Computed values

GGA-PBE gives a 2D slab of ordered MoSe1.75S0.25 (+2% equibiaxial in-plane strain) (remark: doubtful) a conduction band minimum below the vacuum level of 3.91 eV. PET-MAD-S 1.6+D3(BJ) (machine-learned potential) gives ZnS (P63mc) (+1.6% biaxial strain in the (0001) plane) a strain-induced change in total energy of 4.745 meV/atom and a mean in-plane stress σ_∥ (positive = tensile) of 2.420 GPa.